Simulation summary

| compound | system | functional | remark | E − E_polar [meV per 10-atom cell] |
|---|---|---|---|---|
| a CuInP2S6-type monolayer of CuInP2Se6 | at -2% biaxial strain, in a form with no polar shift, on the polar form's lattice | DFT-LDA | not checked against measurements | -7.93 |
| CuSbP2S6 monolayer isostructural with monolayer CuInP2S6 | undisplaced configuration, polar-phase lattice constants | r2SCAN meta-GGA | not checked against measurements | 308.20 |